DFT results

WC predicts that Pt2SSe2Te [#6] (ε_biax = -3.6% in the (100) plane) has an electronic DOS in a window of about ±0.2 eV centered on the Fermi energy of 0.273 states/eV per atom.